First-principles data

Calculations on monoclinic Zr2AsSe6 [C2/m] with r2SCAN+rVV10 yield an average Bader volume of Zr of 13.2 Å3, an average Bader volume of As of 16.3 Å3 and an average Bader volume of Se of 31.0 Å3. With r2SCAN+rVV10, we obtain for monoclinic AuBS2 [C2/c] a C44 of 2.1 GPa, a C55 of 45.4 GPa, a C66 of 4.2 GPa, a C15 of 34.0 GPa, a C25 of -2.0 GPa and a C35 of -18.3 GPa. Calculations on orthorhombic GaFe2Zr6 [Immm] with DFT-r2SCAN yield a magnetization M of 0.05 μB/atom. With DFT-r2SCAN, we obtain for La2MgGa4Al3 [P-4m2] a Re(ε) at 633 nm of 2.3 and an imaginary dielectric function ε2(633 nm) of 30. Calculations on monoclinic BiIn6Zn [C2/m] with DFT-r2SCAN yield a ρ × λ (worst axis) of 12.4 ×10⁻¹⁶ Ω m². Calculations on CaAg2Ge2 [P4/nmm] with DFT-r2SCAN yield a wavelength at the reflectance minimum of 500 nm and a minimum reflectance of the dip of 37 %. Calculations on monoclinic ULa2Rb2Se6 [C2/m] with r2SCAN+rVV10 yield a density of states effective mass for electrons of 13 mₑ, a CB effective density of states at 300 K of 1.2e+21 per cm³, an energy offset of the next same-spin conduction band of 0.15 eV, a mdh* of 18 mₑ, a valence band effective density of states Nv at 300 K of 2e+21 per cm³ and a ΔE to next VB (same spin) of 0.00 eV. Calculations on monoclinic Rh2Ca3Ba2 [C2/m] with DFT-r2SCAN yield a principal EFG component Vzz at the Ba site of 5.15 ×10²¹ V/m², a Ba quadrupolar asymmetry parameter ηQ of 0.86, a magnitude of e²qQ/h at the Ba site of 29.4 MHz, a highest ν_NQR(Ba) of 16.4 MHz, a principal EFG component Vzz at the Rh site of -4.51 ×10²¹ V/m² and a Rh quadrupolar asymmetry parameter ηQ of 0.05.